DFT results

Q: What does r²SCAN+rVV10 give for one Li atom on free-standing monolayer 1H-MoS2 with one S vacancy in the upper face, at 4% biaxial tension (where it lands from above)?
A: The QTAIM charge of Li is 0.91 e, the Hirshfeld magnetic moment of Li is 0.02 Bohr magnetons, the total magnetic moment is 1 Bohr magnetons, the shortest Li–S distance d_min is 2.55 Å and the shortest Li–Mo distance d_min is 2.98 Å.